Simulation summary

3R-MoSe2 in R3m, +1.5% uniaxial strain along [11-20]
functional: GFN1-xTB (tight binding)
min. optical phonon freq. at Γ (imag. as negative): 128.3 cm-1

SrMg₂H₆ in P3̄1m, #162, -2.25% biaxial strain in the (11-20) plane, other dimensions held
functional: hybrid DFT (HSE06)
min. optical phonon freq. at Γ (imag. as negative): 79.43 cm-1